formula	symmetry	case	functional	result	measured
HgH2	P4_2/mnm, tetragonal	-	PBE+D4	calculated bandgap 1.98 eV	-
Al6NP3Sb2	P3m1, trigonal	-	r2SCAN	mean atomic volume 21.4 A^3/atom	-
Zr2SiN3	P-3m1, trigonal	-	r2SCAN	mean atomic volume 10.6 A^3/atom	-
Zr2HfO6	Immm, orthorhombic	-	r2SCAN	mean atomic volume 10.9 A^3/atom	-
ZnPbSeTe	R3m, rhombohedral	on the lattice of PbSnSeTe	SevenNet-l3i5 (machine-learned potential)	lowest ω_opt(Γ) (< 0 if imaginary) 19.45 cm^-1	-
In2AgAu2	P3m1, trigonal	-	PBE+D3(BJ)	mean atomic volume 20.2 A^3/atom	-
Nb2Li2O3Se3	R3, rhombohedral	-	SevenNet-l3i5 (machine-learned potential)	mean atomic volume 16.9 A^3/atom	-
cuprite Cu2O	-	-	rVV10	calculated bandgap 0.50 eV	band gap 2.17 eV (cuprite)
Nb2TiCN2	I4mm, tetragonal	-	PET-OMat-S (machine-learned potential)	modulus of rigidity (Hill average) 152.3 GPa; VRH Young's modulus 385.3 GPa; elastic tensor component C11 488.2 GPa; elastic tensor component C12 231.2 GPa; elastic tensor component C13 127.2 GPa; elastic tensor component C33 514.5 GPa	-
InS	-	free-standing 2D crystal, -0.75% uniaxial strain in its plane, at right angles to a shortest lattice vector	HSE06@PBE	E_vac − E_CBM 4.07 eV	-
W3NbO8	P2/m, monoclinic	-	PBE	average of the 6 shortest interatomic distances from the W site 2.033 Å	-
Hf2TiMoSi4	Pm	-1% biaxial strain in the (001) plane	PBE	electronic density of states near the Fermi level (within about 0.2 eV) 0.517 states/eV per atom; E(ε) − E(0) 2.682 meV/atom; direction-averaged in-plane stress σip (positive for tension) -2.667 GPa	-